Computed values

Crystal  Symmetry  Case  observed  Method  Calculated Eg (direct) [eV]
trimagnesium diphosphide  P-3m1  (0001) plane strained biaxially by -1%  unstrained Mg3P2 (Ia-3): band gap = 1.6 eV (approximate value)  DFT-PBEsol  1.929